Within r2SCAN meta-GGA, Al substituting for Ga, with H added, near the a-HfO2/a-InGaZnO4 interface (1.0 Å into the amorphous InGaZnO4 from interface 1) (remark: one site in one model; shallow levels aren't counted) is found to have a charge state stable throughout the band gap of amorphous InGaZnO4 of 1 e. Within HISS, interstitial H near the interface in model 2 of a-SiO2 on a-InGaZnO4 (0.4 Å into the amorphous SiO2 from interface 2, bonded to 1 O at charge +1, bonded to 1 Zn at charge -1) (remark: one site in one model; shallow levels aren't counted; its depth differs with its charge) is found to have a charge state stable throughout the band gap of amorphous InGaZnO4 of 1 e. near-interface oxygen vacancy in a-Al2O3/a-InGaZnO4 (4.3 Å into the amorphous Al2O3 from interface 1, at a site bonded to 4 Al) was studied in HSE06 hybrid DFT (remark: one site in one model; shallow levels aren't counted; includes a wider rearrangement of the stack; a lower structure may be missing), where its charge state stable throughout the band gap of amorphous InGaZnO4 equals 2 e.